Computed values

r2SCAN meta-GGA run on ScMg2Sb (scandium magnesium antimonide) in P4/mmm finished: Sc 3d partial density of states at the Fermi level per eV per Sc atom = 1.24, Sb 5s partial density of states at the Fermi level per eV per Sb atom = 0.041, Sb 5p partial density of states at the Fermi level per eV per Sb atom = 0.14
r2SCAN meta-GGA run on Pd8SnGe2 (palladium tin germanide) in Immm finished: Pd 4d partial density of states at the Fermi level per eV per Pd atom = 0.19, Sn 5s partial density of states at the Fermi level per eV per Sn atom = 0.065, Sn 5p partial density of states at the Fermi level per eV per Sn atom = 0.32, Ge 4s partial density of states at the Fermi level per eV per Ge atom = 0.051, Ge 4p partial density of states at the Fermi level per eV per Ge atom = 0.31
r²SCAN+rVV10 run on BiHfSe (bismuth hafnium selenide) in P3m1 finished: Bi 6s partial density of states at the Fermi level per eV per Bi atom = 0.018, Bi 6p partial density of states at the Fermi level per eV per Bi atom = 0.25, Hf 5d partial density of states at the Fermi level per eV per Hf atom = 0.84, Se 4p partial density of states at the Fermi level per eV per Se atom = 0.12
r2SCAN meta-GGA run on Ca2Mg3In5 intermetallic in Ibam finished: Ca 3d partial density of states at the Fermi level per eV per Ca atom = 0.26, In 5s partial density of states at the Fermi level per eV per In atom = 0.042, In 5p partial density of states at the Fermi level per eV per In atom = 0.33
r2SCAN meta-GGA run on HfIn intermetallic in P4/mmm finished: Hf 5d partial density of states at the Fermi level per eV per Hf atom = 0.81, In 5s partial density of states at the Fermi level per eV per In atom = 0.020, In 5p partial density of states at the Fermi level per eV per In atom = 0.16
r2SCAN meta-GGA run on Ti6AuSb2 (titanium gold antimonide) in P-62m finished: Ti 3d partial density of states at the Fermi level per eV per Ti atom = 1.01, Au 5d partial density of states at the Fermi level per eV per Au atom = 0.11, Sb 5s partial density of states at the Fermi level per eV per Sb atom = 0.004, Sb 5p partial density of states at the Fermi level per eV per Sb atom = 0.047
r²SCAN+rVV10 run on Rb5PdAuO2 (rubidium palladium gold oxide) in P4/mmm finished: Pd 4d partial density of states at the Fermi level per eV per Pd atom = 1.62, Au 5d partial density of states at the Fermi level per eV per Au atom = 0.001, O 2p partial density of states at the Fermi level per eV per O atom = 0.87
r2SCAN meta-GGA run on Hf10NiSnSb4 in I422 finished: Hf 5d partial density of states at the Fermi level per eV per Hf atom = 0.76, Ni 3d partial density of states at the Fermi level per eV per Ni atom = 0.85, Sn 5s partial density of states at the Fermi level per eV per Sn atom = 0.015, Sn 5p partial density of states at the Fermi level per eV per Sn atom = 0.16, Sb 5s partial density of states at the Fermi level per eV per Sb atom = 0.009, Sb 5p partial density of states at the Fermi level per eV per Sb atom = 0.067
r2SCAN meta-GGA run on NbRu6Ga5 intermetallic in Cmmm finished: Nb 4d partial density of states at the Fermi level per eV per Nb atom = 0.21, Ru 4d partial density of states at the Fermi level per eV per Ru atom = 1.12, Ga 4s partial density of states at the Fermi level per eV per Ga atom = 0.016, Ga 4p partial density of states at the Fermi level per eV per Ga atom = 0.12
r2SCAN meta-GGA run on La3MnAl3Si2 (lanthanum manganese aluminum silicide) in P-62m finished: La 5d partial density of states at the Fermi level per eV per La atom = 0.52, La 4f partial density of states at the Fermi level per eV per La atom = 0.052, Mn 3d partial density of states at the Fermi level per eV per Mn atom = 0.65, Al 3p partial density of states at the Fermi level per eV per Al atom = 0.16, Si 3p partial density of states at the Fermi level per eV per Si atom = 0.14
r2SCAN meta-GGA run on Ba2SrPt2 intermetallic in P4/mbm finished: Ba 5d partial density of states at the Fermi level per eV per Ba atom = 0.31, Sr 4d partial density of states at the Fermi level per eV per Sr atom = 0.29, Pt 5d partial density of states at the Fermi level per eV per Pt atom = 0.060
r²SCAN+U run on Sr2FeSnO6 (strontium iron tin oxide) in P4/mmm finished: Sr 4d partial density of states at the Fermi level per eV per Sr atom = 0.002, Fe 3d partial density of states at the Fermi level per eV per Fe atom = 0.27, Sn 5s partial density of states at the Fermi level per eV per Sn atom = 0.009, Sn 5p partial density of states at the Fermi level per eV per Sn atom = 0.026, O 2p partial density of states at the Fermi level per eV per O atom = 0.17
r²SCAN+U+rVV10 run on RbSr3Cu4Cl12 (rubidium strontium copper chloride) in R32 finished: Sr 4d partial density of states at the Fermi level per eV per Sr atom = 0.052, Cu 3d partial density of states at the Fermi level per eV per Cu atom = 2.12, Cl 3p partial density of states at the Fermi level per eV per Cl atom = 0.34
r2SCAN meta-GGA run on ScTaCo4 intermetallic in F-43m finished: Sc 3d partial density of states at the Fermi level per eV per Sc atom = 0.31, Ta 5d partial density of states at the Fermi level per eV per Ta atom = 0.77, Co 3d partial density of states at the Fermi level per eV per Co atom = 0.49
r2SCAN meta-GGA run on La2Pd6Sb (lanthanum palladium antimonide) in C2/m finished: La 5d partial density of states at the Fermi level per eV per La atom = 0.57, La 4f partial density of states at the Fermi level per eV per La atom = 0.085, Pd 4d partial density of states at the Fermi level per eV per Pd atom = 0.54, Sb 5s partial density of states at the Fermi level per eV per Sb atom = 0.044, Sb 5p partial density of states at the Fermi level per eV per Sb atom = 1.17
r2SCAN meta-GGA run on BaRh2Si2 (barium rhodium silicide) in Fddd finished: Ba 5d partial density of states at the Fermi level per eV per Ba atom = 0.52, Rh 4d partial density of states at the Fermi level per eV per Rh atom = 0.55, Si 3p partial density of states at the Fermi level per eV per Si atom = 0.38
r2SCAN meta-GGA run on Ti in Cmcm finished: Ti 3d partial density of states at the Fermi level per eV per Ti atom = 0.86
r²SCAN+rVV10 run on ordered LaSe0.5S0.5 in P4/mmm finished: La 5d partial density of states at the Fermi level per eV per La atom = 0.85, La 4f partial density of states at the Fermi level per eV per La atom = 0.22, Se 4p partial density of states at the Fermi level per eV per Se atom = 0.064, S 3p partial density of states at the Fermi level per eV per S atom = 0.066
r2SCAN meta-GGA run on ordered Hf0.5Zr0.5CuGa in P-6m2 finished: Hf 5d partial density of states at the Fermi level per eV per Hf atom = 0.39, Zr 4d partial density of states at the Fermi level per eV per Zr atom = 0.51, Cu 3d partial density of states at the Fermi level per eV per Cu atom = 0.081, Ga 4s partial density of states at the Fermi level per eV per Ga atom = 0.003, Ga 4p partial density of states at the Fermi level per eV per Ga atom = 0.11
r2SCAN meta-GGA run on SrAuZn intermetallic in Pnma finished: Sr 4d partial density of states at the Fermi level per eV per Sr atom = 0.71, Au 5d partial density of states at the Fermi level per eV per Au atom = 0.053, Zn 3d partial density of states at the Fermi level per eV per Zn atom = 0.004
r2SCAN meta-GGA run on Zn5Ga3 intermetallic in Cmmm finished: Zn 3d partial density of states at the Fermi level per eV per Zn atom = 0.010, Ga 4s partial density of states at the Fermi level per eV per Ga atom = 0.093, Ga 4p partial density of states at the Fermi level per eV per Ga atom = 0.32
r2SCAN meta-GGA run on Sr3Al2Si4 (strontium aluminum silicide) in C2/m finished: Sr 4d partial density of states at the Fermi level per eV per Sr atom = 0.053, Al 3p partial density of states at the Fermi level per eV per Al atom = 0.010, Si 3p partial density of states at the Fermi level per eV per Si atom = 0.048
r²SCAN+rVV10 run on Y2GaSb (yttrium gallium antimonide) in Cmcm finished: Y 4d partial density of states at the Fermi level per eV per Y atom = 0.47, Ga 4s partial density of states at the Fermi level per eV per Ga atom = 0.003, Ga 4p partial density of states at the Fermi level per eV per Ga atom = 0.16, Sb 5s partial density of states at the Fermi level per eV per Sb atom = 0.001, Sb 5p partial density of states at the Fermi level per eV per Sb atom = 0.074
r²SCAN+U run on Tl2PbNi2O6 (thallium lead nickel oxide) in C2/m finished: Tl 6s partial density of states at the Fermi level per eV per Tl atom = 0.48, Tl 6p partial density of states at the Fermi level per eV per Tl atom = 0.042, Pb 6s partial density of states at the Fermi level per eV per Pb atom = 0.044, Pb 6p partial density of states at the Fermi level per eV per Pb atom = 0.032, Ni 3d partial density of states at the Fermi level per eV per Ni atom = 0.087, O 2p partial density of states at the Fermi level per eV per O atom = 0.25
r2SCAN meta-GGA run on SrInAlGe2 in P3m1 finished: Sr 4d partial density of states at the Fermi level per eV per Sr atom = 0.037, In 5s partial density of states at the Fermi level per eV per In atom = 0.027, In 5p partial density of states at the Fermi level per eV per In atom = 0.024, Al 3p partial density of states at the Fermi level per eV per Al atom = 0.020, Ge 4s partial density of states at the Fermi level per eV per Ge atom = 0.010, Ge 4p partial density of states at the Fermi level per eV per Ge atom = 0.081
r²SCAN+rVV10 run on Cs2Pd2USe4 (cesium palladium uranium selenide) in C2/m finished: Pd 4d partial density of states at the Fermi level per eV per Pd atom = 0.92, U 6d partial density of states at the Fermi level per eV per U atom = 0.17, U 5f partial density of states at the Fermi level per eV per U atom = 1.43, Se 4p partial density of states at the Fermi level per eV per Se atom = 0.47
r²SCAN+rVV10 run on La2Y2O in P4/mmm finished: La 5d partial density of states at the Fermi level per eV per La atom = 0.75, La 4f partial density of states at the Fermi level per eV per La atom = 0.097, Y 4d partial density of states at the Fermi level per eV per Y atom = 0.77, O 2p partial density of states at the Fermi level per eV per O atom = 0.026
r2SCAN meta-GGA run on FePt7Cu4 intermetallic in C2/m finished: Fe 3d partial density of states at the Fermi level per eV per Fe atom = 0.47, Pt 5d partial density of states at the Fermi level per eV per Pt atom = 0.57, Cu 3d partial density of states at the Fermi level per eV per Cu atom = 0.19
r2SCAN meta-GGA run on Y3CoPd in P21/m finished: Y 4d partial density of states at the Fermi level per eV per Y atom = 0.81, Co 3d partial density of states at the Fermi level per eV per Co atom = 0.37, Pd 4d partial density of states at the Fermi level per eV per Pd atom = 0.095
r2SCAN meta-GGA run on Gd2CBr in P63/mmc finished: Gd 5d partial density of states at the Fermi level per eV per Gd atom = 0.45, Gd 4f partial density of states at the Fermi level per eV per Gd atom = 0.013, C 2p partial density of states at the Fermi level per eV per C atom = 0.022, Br 4p partial density of states at the Fermi level per eV per Br atom = 0.010
r2SCAN meta-GGA run on BaAg4Al intermetallic in P-6m2 finished: Ba 5d partial density of states at the Fermi level per eV per Ba atom = 0.98, Ag 4d partial density of states at the Fermi level per eV per Ag atom = 0.058, Al 3p partial density of states at the Fermi level per eV per Al atom = 0.55
r2SCAN meta-GGA run on La2Ir4Ga3Ge (lanthanum iridium gallium germanide) in P-4m2 finished: La 5d partial density of states at the Fermi level per eV per La atom = 0.62, La 4f partial density of states at the Fermi level per eV per La atom = 0.097, Ir 5d partial density of states at the Fermi level per eV per Ir atom = 0.43, Ga 4s partial density of states at the Fermi level per eV per Ga atom = 0.055, Ga 4p partial density of states at the Fermi level per eV per Ga atom = 0.32, Ge 4s partial density of states at the Fermi level per eV per Ge atom = 0.040